Simulation summary

## trigonal TlPu2I6 (space group P-31m)
r2SCAN+U results
magnetic moment: 1.22 Bohr magnetons per atom

## orthorhombic NaYb2F7 (space group Cmm2)
r2SCAN meta-GGA results
magnetic moment: 0.00 Bohr magnetons per atom

## rhombohedral Ba3Sr6Pt (space group R-3m)
r2SCAN meta-GGA results
magnetic moment: 0.14 Bohr magnetons per atom

## rhombohedral Cr2Rh2N (space group R-3m)
r2SCAN meta-GGA results
magnetic moment: 0.00 Bohr magnetons per atom

## HfTi5In4 (space group P4/mmm)
r2SCAN meta-GGA results
magnetic moment: 0.00 Bohr magnetons per atom

## tetragonal Mg14NiMnO16 (space group P4/mmm)
r2SCAN+U results
magnetic moment: 0.00 Bohr magnetons per atom

## orthorhombic FeCuZn (space group Pbcm)
r2SCAN meta-GGA results
magnetic moment: 0.00 Bohr magnetons per atom

## monoclinic Ca6Co5O15 (space group C2)
r2SCAN+U results
magnetic moment: 0.04 Bohr magnetons per atom

## orthorhombic C12H8Br2CoN4 (space group Pnnm)
r2SCAN+rVV10 results
magnetic moment: 0.11 Bohr magnetons per atom

## monoclinic CrFe3Ni6 (space group P2_1/m)
r2SCAN meta-GGA results
magnetic moment: 1.52 Bohr magnetons per atom

## monoclinic V2Pd8Cu (space group C2/m)
r2SCAN meta-GGA results
magnetic moment: 0.32 Bohr magnetons per atom

## orthorhombic Ca6Zn2In (space group Immm)
r2SCAN meta-GGA results
magnetic moment: 0.01 Bohr magnetons per atom